Simulation summary

According to HSE, a Si atom (bonded to 3 O at 1.63 to 1.64 Å and 1 Si at 2.41 Å; 1.4 Å from the defect's centre; 2.6 Å into the amorphous SiO2 from the interface at the Si face (0001) of 4H-SiC) at an O vacancy (charge 0; 2.7 Å into the amorphous SiO2 from the interface at the Si face (0001) of 4H-SiC) in a stack of SiO2/4H-SiC structure with polar interfaces (remark: one small model of the interface) has a ground-state IAO charge of Si of 1.38 e.
At the HSE level, a Si atom (bonded to 1 H at 1.68 Å and 4 Si at 2.35 to 2.51 Å; bonded to the added H; 7.8 Å into the Si from the other interface) at interstitial H (charge -1; 8.8 Å into the Si from the interface) in a stack of SiO2 on Si(001) under 1.5% biaxial tensile strain (remark: one small model of the interface) shows a ground-state IAO charge of Si of 0.08 e.